Simulation summary

We ran DD-r2SCAN on the Mg_Al–H_i pair in alpha-Al2O3 (N↑ − N↓ equivalent to 1 μB at q = -1 and 0 μB at q = -2, higher-lying local minimum at q = -1) (remark: one charge is never the lowest (negative U); the pair isn't bound at some charges; such values missed their lab check) and found that its Franck–Condon energy EFC in final charge state -1, from the ground-state geometry of initial charge state -2 is 2.77 eV, its HR factor, q = -1, starting at the q = -2 geometry is 48, its effective harmonic phonon energy of the q = -1 potential energy curve in the -1/-2 configuration coordinate diagram is 54 meV, its Franck–Condon energy EFC in final charge state -2, from the ground-state geometry of initial charge state -1 is 2.65 eV, its HR factor, q = -2, starting at the q = -1 geometry is 45 and its effective harmonic phonon energy of the q = -2 potential energy curve in the -1/-2 configuration coordinate diagram is 54 meV.